Simulation summary

reaction Ni(CH2CHCH2)2* → Ni(CH2CHCH2)* + CH2CHCH2* on Ni-terminated δ-Ni2Si(100) (axes b < a < c) precovered with 13.4 Si per nm², 1.05 nm² cell
functional: rev-vdW-DF2
remark: the surface itself rearranges
Ni-C distance in the transition state (breaking bond): 2.87 Å
magnitude of the transition state's imaginary frequency (rigid slab): 24 cm-1
net Bader charge on the adsorbate in the transition state: -1.35 e
zero-point correction to the forward barrier: -0.02 eV